| crystal | system | method | remark | result |
|---|---|---|---|---|
| amorphous Si40O70 (SiOₓ, x = 1.75) | reaction Si-Si + NH3 → Si-NH2 + H-Si of one molecule with one Si-Si bond, at one 2.37 Å bond picked for a low transition state, with the attacked Si bonded to 3 O and 1 Si, and the leaving Si to 3 O and 1 Si at angles of 107°, 110° and 112° to the bond | transition-state theory on r2SCAN+rVV10 | not checked against measurements; the glass is a bond-switching model; no tunnelling or back reaction | log10 of the prefactor in s⁻¹ (including the zero-point term, 900 °C) 12.8 |
| HfSiO4 in non-crystalline form | reaction Si-O + HBr → Si-Br + H-O of one molecule with one Si-O bond, at one 1.62 Å bond picked as typical, with the attacked Si bonded to 4 O, and the leaving O to 2 Si at an angle of 138° to the bond | transition-state theory on r2SCAN+rVV10 | not checked against measurements; a learned potential made the glass; rough, as the saddle's unstable mode wasn't resolved; no tunnelling or back reaction | log10 of the prefactor in s⁻¹ (including the zero-point term, 25 °C) 11.8; log10 of the prefactor in s⁻¹ (including the zero-point term, 400 °C) 11.9; log10 of the prefactor in s⁻¹ (including the zero-point term, 900 °C) 11.9 |
| SiN:H (Si-rich, amorphous, H content 13 at.%, model Si52N56H16) | reaction Si-H + HBr → Si-Br + H2 of one molecule with one Si-H bond, at one 1.48 Å bond picked for a low transition state, with the attacked Si bonded to 1 H and 3 N, and the leaving H to 1 Si | transition-state theory on r2SCAN+rVV10 | not checked against measurements; the glass is a bond-switching model; no tunnelling or back reaction | log10 of the prefactor in s⁻¹ (including the zero-point term, 25 °C) 12.7; log10 of the rate constant in s⁻¹ (once the molecule is beside the bond, 400 °C) 5.0; log10 of the rate per bond in s⁻¹ (in equilibrium with the gas at 1 bar, 400 °C) 0.6; log10 of the prefactor in s⁻¹ (including the zero-point term, 400 °C) 12.8; log10 of the rate constant in s⁻¹ (once the molecule is beside the bond, 900 °C) 8.4; log10 of the rate per bond in s⁻¹ (in equilibrium with the gas at 1 bar, 900 °C) 2.9 |
| Zn2SiO4 in non-crystalline form | reaction Si-O + H2 → Si-H + H-O of one molecule with one Si-O bond, at one 1.65 Å bond picked for a low product, with the attacked Si bonded to 4 O, and the leaving O to 1 Si and 2 Zn at angles of 91° and 111° to the bond | transition-state theory on r2SCAN+rVV10 | not checked against measurements; a learned potential made the glass; other bonds change too; reducing the cations instead may be far more favourable; no tunnelling or back reaction | log10 of the prefactor in s⁻¹ (including the zero-point term, 25 °C) 12.6; log10 of the prefactor in s⁻¹ (including the zero-point term, 400 °C) 12.3; log10 of the prefactor in s⁻¹ (including the zero-point term, 900 °C) 12.1 |
| amorphous ZnSnO3 | reaction Sn-O + NH3 → Sn-NH2 + H-O of one molecule with one Sn-O bond, at one 1.96 Å bond picked for a low transition state, with the attacked Sn bonded to 5 O, and the leaving O to 1 Sn and 2 Zn at angles of 110° and 112° to the bond | transition-state theory on r2SCAN+rVV10 | not checked against measurements; a learned potential made the glass; other bonds change too; rough, as the saddle's unstable mode wasn't resolved; the attacked bond doesn't fully break; a higher saddle may lie on the way; no tunnelling or back reaction | log10 of the prefactor in s⁻¹ (including the zero-point term, 25 °C) 14.3; log10 of the prefactor in s⁻¹ (including the zero-point term, 400 °C) 13.6; log10 of the prefactor in s⁻¹ (including the zero-point term, 900 °C) 13.4 |
| Hf2Si2O5N2 in non-crystalline form | reaction Si-O + H2 → Si-H + H-O of one molecule with one Si-O bond, at one 1.59 Å bond picked as typical, with the attacked Si bonded to 2 O and 2 N, and the leaving O to 1 Si and 1 Hf at an angle of 171° to the bond | transition-state theory on r2SCAN+rVV10 | not checked against measurements; a learned potential made the glass; other bonds change too; the attacked bond doesn't fully break; no tunnelling or back reaction | log10 of the prefactor in s⁻¹ (including the zero-point term, 25 °C) 11.4; log10 of the prefactor in s⁻¹ (including the zero-point term, 400 °C) 11.3; log10 of the prefactor in s⁻¹ (including the zero-point term, 900 °C) 11.2 |